First-principles data

| Compound | System | Functional | Remark | Saddle-point energy with respect to the gaseous reactant [eV] |
|---|---|---|---|---|
| the reaction (CH3)3CNH2* → (CH3)3CNH* + H* on Mo(110) precovered with 10.7 F per nm² | 1.12 nm² cell | RPBE//rev-vdW-DF2 | the layer has a lower arrangement that the search missed; the layer rearranges into a higher form than its reference, and a lower one may exist; any barrier to entering the layer is left out | 0.77 |
| the reaction Ir(C2H4)2(acac)* → Ir(CH3C(O)CC(CH3)O)(C2H4)2* + H* on Ir(111) precovered with 6.2 CH3 per nm² | 1.61 nm² cell, acac: acetylacetonate | RPBE//rev-vdW-DF2 | - | 4.27 |
| conversion of adsorbed HCOOH to adsorbed CHOH plus adsorbed oxygen on Ru(0001) covered beforehand by 1.3 DMPD per nm² | 1.59 nm² cell, dmpd: 2,4-dimethylpentadienyl | RPBE//rev-vdW-DF2 | any barrier to entering the layer is left out | 0.78 |
| reaction Rh(C2H4)2(acac)* → Rh(CH3C(O)CHC(CH2)O)(C2H4)2* + H* on Rh(111) precovered with 6.4 CH3 per nm² | 1.57 nm² cell, acac: acetylacetonate | RPBE//rev-vdW-DF2 | the barrier may be too high, as the path starts above the reactants' lowest state; any barrier to entering the layer is left out | 3.20 |